1. monoclinic In4Ga2Al3Sb3As6 [#8]: PBE+D3(BJ) (remark: doubtful: it includes the strain energy of another functional's geometry) mixing enthalpy with respect to P3m1 Ga2AlSbAs2 and P3m1 In2AlSbAs2 2.366 meV atom⁻¹